DFT results

Mg₂ScSn (P4/mmm) by DFT-LDA → enthalpy of formation -0.4 eV atom⁻¹
ordered CsMg₀.₅Cd₀.₅As₀.₅P₀.₅ (I2₁2₁2₁) by r²SCAN → harmonic average of the effective mass of holes over crystal directions 0.607 m0, alloy formation enthalpy from the P4̄m2 parent compounds Cs₂MgCdP₂ and Cs₂MgCdAs₂ 1.787 meV/atom
SiSTe (R3̄m), under biaxial strain of -0.75% in the (0001) plane by rVV10 → volume 23 Å³/atom
SrGeTe₂ (R3̄m) by GGA-PBEsol → calculated E_gap 1.4 eV
AgAlTe2 (I-42d), +1.6% biaxial strain in the (110) plane by r²SCAN → static εr 10
HgZn₂TeSe₂ (Imm2) by HISS → highest Γ-point phonon frequency of the simulation cell 209.9 cm-1
Ti6GaN (R-3) by LAK → volume 16 Å³/atom
Sr₂TeI₂ (P3̄m1) by HSE06+D3 → calculated E_gap 3.6 eV
γ-MoC, under biaxial strain of +1% in the (101̄0) plane by PET-OMAD-S (machine-learned potential) → volume 10 Å³/atom
AsSeCl (P3m1), under biaxial strain of -1.5% in the (0001) plane by r2SCAN+D4 → energy difference ΔE with respect to the unstrained lattice 3.964 meV/atom, avg. in-plane stress (+ = tension) -1.717 GPa
In₂O₃ (R3̄), [112̄0], [11̄00] shear strain component = +1.5% by rev-vdW-DF2 → calculated minimum direct band gap 1.207 eV; vs observed: unstrained In2O3 (bixbyite, Ia-3): optical gap 3.71 eV
MgThI₆ (P3̄1m) by BEEF-vdW → elastic stiffness constant C33 37.05 GPa, elastic stiffness constant C44 2.12 GPa, Voigt-Reuss-Hill Poisson ratio ν_VRH 0.265